Computed values

Task: estimate the PBE result for orthorhombic ordered Zn0.5Hg0.5Se0.5Te0.5 in Pmm2.
Answer: lattice constant a 4.354 Å, lattice constant b 4.406 Å, lattice constant c 6.247 Å, density 6.547 g/cm³, mean distance to the nearest neighbour 2.620 Å and shortest distance from Se to its first shell of neighbours 2.544 Å

Q: What does r2SCAN give for rhombohedral FeVO3 in R3c (+3% biaxial strain in the (0001) plane)?
A: The lattice constant a is 5.200 Å, the lattice constant c is 13.17 Å, the density is 4.999 g/cm³, the mean distance to the nearest neighbour is 1.974 Å, the shortest distance from Fe to its first shell of neighbours is 2.018 Å and the longest distance from Fe to its first shell of neighbours is 2.193 Å.

Task: estimate the PBEsol result for anatase TiO2 in I41/amd (at 12 GPa).
Answer: lattice constant a 3.747 Å, lattice constant c 9.106 Å, density 4.150 g/cm³, mean distance to the nearest neighbour 1.902 Å, shortest distance from O to its first shell of neighbours 1.902 Å and longest distance from O to its first shell of neighbours 1.950 Å
Experiment gives TiO2 (anatase, I41/amd) at ambient pressure a = 3.784, c = 9.515 Å and a density of 3.84 g/cm³ (theoretical density).

Q: What does PBE give for monoclinic Pr7V4C9 in C2/m?
A: The lattice constant a is 11.82 Å, the lattice constant b is 5.372 Å, the lattice constant c is 12.05 Å and the β of the conventional cell is 109.3 °.

Q: What does r2SCAN give for trigonal Pd4Au3Ag2In3 in P-3m1 (at 6 GPa)?
A: The lattice constant a is 4.539 Å, the lattice constant c is 11.18 Å, the density is 13.13 g/cm³, the mean distance to the nearest neighbour is 2.741 Å, the shortest distance from Au to its first shell of neighbours is 2.743 Å and the longest distance from Au to its first shell of neighbours is 3.223 Å.

Task: estimate the PBEsol result for monoclinic ordered Sn1.5Ge1.5N4 in Pm (-2.25% biaxial strain in the (001) plane).
Answer: lattice constant a 7.972 Å, lattice constant b 3.181 Å, lattice constant c 8.401 Å, density 5.960 g/cm³, mean distance to the nearest neighbour 1.903 Å and shortest distance from Sn to its first shell of neighbours 1.980 Å

Q: What does PBE give for tetragonal SnGe2Te3 in I4/mmm?
A: The lattice constant a is 4.347 Å, the lattice constant c is 18.41 Å, the density is 6.175 g/cm³ and the mean distance to the nearest neighbour is 2.981 Å.

Q: What does PBEsol give for monoclinic AuHgPbP2 in Cm?
A: The lattice constant a is 11.29 Å, the lattice constant b is 3.235 Å, the lattice constant c is 12.55 Å, the density is 10.08 g/cm³, the mean distance to the nearest neighbour is 2.500 Å and the β of the conventional cell is 106.6 °.